Calculated properties

PbZnSe2 (space group Pmmn, No. 59) was studied in HSE06 (remark: doubtful: the k-points may have missed a band edge, or a crossing of bands), where its calculated E_g (direct) equals 1.173 eV.

Within HSE06, LiTaO3 (space group Pnma, No. 62) is found to have a calculated E_g (direct) of 4.155 eV. In experiments on LiTaO3 (R3c), the smallest direct gap is 4.9 eV (298 K).